First-principles data

When yttrium vanadium copper silicide (YVCu₂Si₄) (#99) is calculated with PET-MAD-S 1.6 (machine-learned potential), the elastic constant C44 is 100.2 GPa.
When ordered Mg₀.₂Cd₀.₄Zn₀.₄O (#12) (-2.25% uniaxial deformation along [100]) is calculated with DFT (PBE), the lattice constant a is 9.776 Å, the lattice constant b is 4.580 Å, the lattice constant c is 7.107 Å, the density is 6.645 g/cm³, the mean distance to the nearest neighbour is 2.124 Å and the shortest distance from Zn to its first shell of neighbours is 2.094 Å.
When copper zinc indium antimonide (CuZnInSb₂) (#47) is calculated with DFT (PBE), the volume is 24 Å³ per atom.
We ran DFT (PBE) on the Fe-Co-Pd compound Fe₃Co₂Pd₅ (#12) (under biaxial strain of +1.6% in the (100) plane) and found that its lattice constant a is 13.54 Å, its lattice constant b is 3.854 Å, its lattice constant c is 5.454 Å, its density is 9.753 g/cm³, its mean distance to the nearest neighbour is 2.639 Å and its shortest distance from Co to its first shell of neighbours is 2.645 Å.
We ran DFT (PBEsol) on ordered Mg₀.₂₅Zn₀.₂₅Cd₀.₅O (#36) (under biaxial strain of -3.6% in the (010) plane) and found that its volume is 13 Å³ per atom.
When ZrSi₅N₈ (#82) is calculated with WC (remark: doubtful: it includes the strain energy of another functional's geometry), the formation energy is -1.3 eV per atom.
We ran DFT (PBE) on BaH2Cu3V2O10 (C2/m) (+1% biaxial strain in the (010) plane) and found that its density of states within about 0.4 eV of the Fermi level is 0.433 states/eV per atom, its energy relative to the unstrained cell is 1.199 meV/atom and its mean in-plane stress, positive in tension is 1.306 GPa.
When TiSn₂SSe₅ (#156) is calculated with rev-vdW-DF2, the volume is 24 Å³ per atom.
When SrHg₂CO (#156) is calculated with SevenNet-l3i5 (machine-learned potential), the volume is 20 Å³ per atom.
When strontium calcium titanium oxide (Sr₂CaTi₂O₇) (#107) (+0.75% uniaxial deformation along [001]) is calculated with DFT (PBE), the volume is 13 Å³ per atom.
When ordered VW₀.₅Mo₀.₅S₄ (#187) (under biaxial strain of -1.5% in the (0001) plane) is calculated with rev-vdW-DF2, the calculated band gap is 0.0 eV.
We ran DFT-LDA on AlSbSeTe₂ (#160) (remark: without LO-TO splitting) and found that its highest zone-center phonon is 294 cm⁻¹.
When indium aluminum oxide (InAlO₃) (#161) is calculated with DFT (PBE), the lattice constant a is 5.199 Å, the lattice constant c is 13.52 Å, the density is 5.977 g/cm³ and the mean distance to the nearest neighbour is 1.951 Å.
When Si₃GeSn₂ (#156) is calculated with r2SCAN meta-GGA, the volume is 25 Å³ per atom.
We ran DFT (PBE) on Nb₂CN (#25) (ε_biax = +2% in the (100) plane, all other strains zero) and found that its density of states within about 0.2 eV of the Fermi level is 0.590 states/eV per atom, its mean Fermi velocity is 3.437 10⁵ m/s, its energy relative to the unstrained cell is 18.75 meV/atom and its mean in-plane stress, positive in tension is 12.70 GPa.
We ran DFT (PBE) on ordered Hf₀.₄Zr₀.₆Se₂ (#12) (-0.75% uniaxial deformation along [010]) and found that its energy relative to the unstrained cell is 0.161 meV/atom and its uniaxial stress, positive in tension is -0.562 GPa.